Computed values

Calculations on a C atom (bonded to 3 H and N; C-N 1.45 Å; one of 7 alike) of intact adsorbed Zr(NMe2)4 on amorphous Si₃N₄ with areal densities of 4.3 × 10¹⁴ NH₂/cm² and 4.3 × 10¹⁴ NH/cm² (areal coverage of 0.86 per square nanometer) with PBEsol ΔSCF on r²SCAN+rVV10 geometries (remark: not checked against measurements; one small patch, and a learned potential made the glass; the surface is metastable, as it has a lower form; partly dissociated, with a bond stretched by over 18%; a bond of the surface opens) yield a ΔBE C 1s vs. isolated Zr(NMe2)4 molecule (C bonded to 3 H and N, 8-atom average) of -0.79 eV.

With HSE06 ΔSCF on r²SCAN+rVV10 geometries, we obtain for a C atom (in C6H14N; bonded to H, N and 2 C; C-N 1.47 Å, C-C 1.53 to 1.54 Å) of the adsorbed product of the step SiH3* → SiH2* + H* (earlier: SiH3(NiPr2) dissociates at its bond to NiPr2) on TiO₂(101) (anatase, clean surface) (areal coverage of 0.86 per square nanometer) (remark: not checked against measurements; the product may have lower forms) a core-level C 1s binding-energy shift (relative to C bonded to H, N and 2 C in gaseous SiH3(NiPr2)) of -0.56 eV.

With r²SCAN ΔSCF on r²SCAN+rVV10 geometries, we obtain for a C atom (bonded to 3 H and N; one of 8 alike) of intact adsorbed Ti(NMe2)4 on adsorbate-free W(110) (areal coverage of 0.88 per square nanometer) (remark: not checked against measurements; at best metastable, as a reacted form is lower; the hole is probably overscreened in this small cell; a charge-transfer final state, so the main line may lie higher) a core-level C 1s binding-energy shift (relative to C bonded to 3 H and N in gaseous Ti(NMe2)4, a mean over 8 such atoms, after adding the adsorbate-free surface's work function) of 0.26 eV and a final-state (screening) part of the C 1s shift (relative to C bonded to 3 H and N in gaseous Ti(NMe2)4, a mean over 8 such atoms, after adding the adsorbate-free surface's work function) of -1.55 eV.

With r²SCAN ΔSCF on r²SCAN+rVV10 geometries, we obtain for a C atom (in C7H9O3Ru; bonded to 3 C and Ru) of the adsorbed product of the step O-Ru(EtCp)* + O3 → O-Ru(EtCpO3)* (earlier: Ru(EtCp)(dmpd) binds at O-H and loses dmpd as Hdmpd; dmpd = 2,4-dimethylpentadienyl) on OH-terminated α-cristobalite SiO₂(101) bearing 4.9 single Si–OH groups per square nanometer (areal coverage of 0.61 per square nanometer) (remark: not checked against measurements; the product may have lower forms) a core-level C 1s binding-energy shift (relative to C bonded to 3 C and Ru in gaseous Ru(EtCp)(dmpd), 1.42, 1.43, 1.50 and 2.23 Å from its heavy neighbours) of 0.05 eV, an initial-state part of the C 1s shift (relative to C bonded to 3 C and Ru in gaseous Ru(EtCp)(dmpd), 1.42, 1.43, 1.50 and 2.23 Å from its heavy neighbours) of 0.62 eV and a final-state (screening) part of the C 1s shift (relative to C bonded to 3 C and Ru in gaseous Ru(EtCp)(dmpd), 1.42, 1.43, 1.50 and 2.23 Å from its heavy neighbours) of -0.57 eV.

Calculations on a C atom (bonded to 3 H and Al) of intact adsorbed AlMe2(OiPr) on clean m-HfO₂(-111) (areal coverage of 0.76 per square nanometer) with r²SCAN ΔSCF on r²SCAN+rVV10 geometries (remark: not checked against measurements) yield a core-level C 1s binding-energy shift (relative to C bonded to 3 H and Al in gaseous AlMe2(OiPr), 1.95 Å from its heavy neighbour) of -1.12 eV, an initial-state part of the C 1s shift (relative to C bonded to 3 H and Al in gaseous AlMe2(OiPr), 1.95 Å from its heavy neighbour) of -0.15 eV and a final-state (screening) part of the C 1s shift (relative to C bonded to 3 H and Al in gaseous AlMe2(OiPr), 1.95 Å from its heavy neighbour) of -0.97 eV.

Calculations on a C atom (bonded to H and 2 C) of intact adsorbed acetylacetone (enol) on hydroxylated α-Al₂O₃(1-102) (4.1 terminal OH/nm², 4.1 bridging OH/nm²) (areal coverage of 0.82 per square nanometer) with PBEsol ΔSCF on r²SCAN+rVV10 geometries (remark: not checked against measurements; at best metastable, as a reacted form is lower) yield a C 1s core-level shift (CLS) referenced to the C with H and 2 C as bonded neighbors in an isolated Hacac molecule of -0.40 eV.

With r²SCAN ΔSCF on r²SCAN+rVV10 geometries, we obtain for a C atom (in C8H24N4Ta; bonded to 3 H and N; one of 8 alike) of the adsorbed product of the step Ge-H* + Ta(NMe2)5 → Ge-Ta(NMe2)4* + HNMe2 on H–Ge(100)(2×1) with one Ge–H bond per dimer atom (areal coverage of 0.78 per square nanometer) (remark: not checked against measurements; the product may have lower forms) a C 1s BE shift, ref. C bonded to 3 H and N in gaseous Ta(NMe2)5 of 0.24 eV, an initial-state part of the C 1s shift (relative to C bonded to 3 H and N in gaseous Ta(NMe2)5) of 1.47 eV and a final-state (screening) part of the C 1s shift (relative to C bonded to 3 H and N in gaseous Ta(NMe2)5) of -1.23 eV.

With RPBE ΔSCF on r²SCAN+rVV10 geometries, we obtain for a C atom (bonded to 3 H and N) of intact adsorbed MeNH2 on (2×2)-O/Ru(0001) (0.25 ML, hcp hollow) (areal coverage of 0.99 per square nanometer) (remark: not checked against measurements) a core-level C 1s binding-energy shift (relative to C bonded to 3 H and N in gaseous MeNH2, after adding the adsorbate-free surface's work function) of -0.85 eV.